Ti4GeSi7 [P-1], face: (2 2 1) by r2SCAN meta-GGA → surface energy γ of the (221) face with its energetically favored termination 1.27 J/m^2, Φ_(221) (most stable termination) 4.75 eV